Computed values

| Compound | Symmetry | System | Functional | Remark | Result |
|---|---|---|---|---|---|
| magnesium oxide (MgO) | Fm-3m | O knock-on, single 20.6 eV recoil event in a 184-atom cell at 0 K, 6-fold Mg coordination, launched ~3° from [110] and 44° from the vector to a bonded neighbour, initial line of flight passing 0.2 Å from the O atom 3.0 Å ahead | HSE06 on r2SCAN geometries | not checked against measurements | energy stored in the relaxed damage 9.68 eV |
| hafnium oxide (HfO2) | - | O knock-on, baddeleyite-type monoclinic phase with a < b < c and β = 99°, 192-atom cell, T = 0 K, one run, primary knock-on atom bonded to 4 Hf, launched with 24.8 eV at ~3° off [010] and 48° from head-on with a bonded neighbour, aimed to miss the O atom 2.7 Å ahead by 0.4 Å | r²SCAN | not checked against measurements | energy stored in the relaxed damage 4.92 eV |
| gallium arsenide (GaAs) | F-43m | As knock-on, primary knock-on atom with 4 bonds to Ga, given 14.3 eV of kinetic energy along [1 0.08 0.09], 55° from head-on with a bonded neighbor, aimed 1.5 Å wide of the Ga atom 4.5 Å ahead, one 144-atom simulation at 0 K | RPBE on r2SCAN geometries | not checked against measurements | energy stored in the relaxed damage 6.12 eV |
| SiC | P6_3mc | Si knock-on, 4H, one of the symmetry-inequivalent sites, CN = 4 (C), 192-atom box, 0 K, PKA directed away from a NN ~3° off the bond line, 69° to the closest NN direction, 69° to c, impact parameter b = 1.6 Å for C at 3.2 Å downrange | r2SCAN molecular dynamics | not checked against measurements | energy stored in the relaxed damage (after a recoil of 24.8 eV) 14.27 eV |
| Si3N4 | - | N knock-on, one simulation in a 182-atom β-Si3N4 cell at 0 K, 56.3 eV transferred to an atom outside the threefold axes with 3 bonds to Si, momentum directed along [-0.03 -0.1 0.13 1], 60° from the direction of a bonded neighbour, Si atom at forward distance 3.4 Å and lateral offset 0.3 Å | HSE06 on r2SCAN geometries | not checked against measurements | energy stored in the relaxed damage 10.79 eV |
| SiO2 | - | Si knock-on, alpha-quartz lattice, 180-atom simulation box at 0 K, single 39.1 eV recoil event along [0.5 0.5 -1 -0.51] from a site 4-fold coordinated by O, 36° off head-on with a bonded neighbor, O atom 3.4 Å along and 0.7 Å off the launch line | PBEsol on r2SCAN geometries | not checked against measurements | energy stored in the relaxed damage 7.76 eV |
| C | Fd-3m | C knock-on, 184-atom simulation box at 0 K, 4 bonded C neighbours, knock-on along [-1 -0.48 0.9] at 16° to the direction towards one of them, C atom 1.5 Å forward along the recoil axis and 0.4 Å off it | r2SCAN molecular dynamics | not checked against measurements | energy stored in the relaxed damage (after a recoil of 61.6 eV) 16.48 eV |
| Ge | Fd-3m | recoiling Ge atom, bonded to 4 Ge, 144-atom cell at 0 K, kicked about 3° off [110], 37° from pointing at a bonded neighbour, on a line that passes 0.2 Å from the Ge atom 4.0 Å ahead | r2SCAN molecular dynamics | not checked against measurements | energy stored in the relaxed damage (after a recoil of 32.6 eV) 6.16 eV; energy stored in the relaxed damage (after a recoil of 35.7 eV) 6.01 eV |
| AlN | P63mc | recoiling N atom, wurtzite structure, bonded to 4 Al, 192-atom cell at 0 K, kicked about 3° off [10-10], 59° from pointing at a bonded neighbour, on a line that passes 0.5 Å from the Al atom 3.6 Å ahead, one trajectory after a recoil of 15.7 eV | r²SCAN | not checked against measurements | energy stored in the relaxed damage 9.44 eV |
| tungsten sulfide (WS2) | - | S knock-on, 2H polytype, bonded to 3 W, 150-atom cell at 0 K, at r2SCAN+rVV10's lattice, kicked about 3° off the line of one of its bonds, away from that neighbour, 98° from pointing at a bonded neighbour, 133° from the c axis, on a line that passes 0.3 Å from the S atom 4.8 Å ahead, one trajectory after a recoil of 9.95 eV | HSE06 on r2SCAN geometries | not checked against measurements | energy stored in the relaxed damage 6.59 eV |
| SiGe | F-43m | Ge knock-on, 144-atom cell, T = 0 K, struck atom bound to 4 Si atoms, initial momentum tilted about 3° from [100] and 52° from the direction of a bonding partner, Si atom 4.2 Å forward along the recoil axis at a lateral offset of 1.8 Å | r2SCAN molecular dynamics | not checked against measurements | energy stored in the relaxed damage (after a recoil of 17.2 eV) 6.85 eV |
| aluminum oxide (Al2O3) | - | O knock-on, corundum lattice, primary knock-on atom with 4 bonds to Al, 190-atom simulation cell at 0 K, initial velocity along [-0.2 -0.8 1 -0.17], 61° off the direction of a bond partner, impact parameter 0.9 Å for the Al atom 3.1 Å ahead, one run at a recoil energy of 24.8 eV | r²SCAN | not checked against measurements | energy stored in the relaxed damage 11.40 eV |
| Si2N2O | - | O knock-on, sinoite structure, c < b < a, PKA bonded to 2 Si, 200-atom supercell, 0 K, recoil along [-0.25 0.08 -1], 75° from the direction to a bonded neighbor, impact parameter 0.5 Å with the Si atom 4.8 Å ahead, single trajectory, PKA energy 10.9 eV | PBEsol on r2SCAN geometries | not checked against measurements | energy stored in the relaxed damage 6.48 eV |